First-principles data

According to DFT (r2SCAN), Ir2NiV in P4/mmm has a V 3d orbital occupancy per atom of 3.8, an occupied V 3d band centre relative to E_F of -2.98 eV, a Ni 3d orbital occupancy per atom of 8.7, an occupied Ni 3d band centre relative to E_F of -2.43 eV, an Ir 5d orbital occupancy per atom of 7.9 and an occupied Ir 5d band centre relative to E_F of -3.84 eV. According to DFT (r2SCAN), iridium-193 Mössbauer spectra of Zn6Cu5Ir in Cmmm has an Ir isomer shift δ (vs. Ir metal) of -0.55 mm/s. At the r2SCAN+rVV10 level, As8Te9 in R-3m (remark: metallic, and in good metals electrons carry most of the heat) shows a K/μ of 1.63, a longitudinal sound velocity of 3.34 km s⁻¹, a transverse elastic wave velocity v_t of 1.94 km s⁻¹, a Debye sound velocity v_D of 2.15 km s⁻¹, a Debye temperature of 213 K and a κ_L,min of 0.44 W/(m·K). At the DFT (r2SCAN) level, scheelite-type ZnCaF4 shows a m_h (∥ ab) of 10 m0 and a m_h* along c of 16 m0. According to DFT (r2SCAN), alpha-Cs2MoO4 in Pnma has an effective mass of holes in the a direction of 6.8 m0 and a hole effective mass along [010] of 20 m0. At the DFT (r2SCAN) level, KBa2Zn3F12 in R-3m shows a Zn atomic magnetic moment μ(Zn) of 0.12 Bohr magnetons. At the DFT (r2SCAN) level, Ga2Pd2Ba in C2/c shows a stiffness matrix element C46 of 3.9 GPa. According to DFT (r2SCAN), Mg10LaCa in Pmmm has a modulus of the lanthanum nuclear quadrupole coupling e²Qq/h of 7.48 MHz and a highest La NQR frequency of 1.57 MHz.